Computed values

When the Sn_As defect in cubic InAs in F-43m (defect charge +1, spin magnetic moment 2 μB) is calculated with PBEsol (remark: rough, as its electronic state depends on the k-points; the host's gap nearly or wholly closes in this functional), the on-site force constant of Sn along the softest direction is 6.9 eV/Å², the middle eigenvalue of the on-site force-constant matrix of Sn is 6.9 eV/Å² and the on-site force constant of Sn along the stiffest direction is 8.8 eV/Å².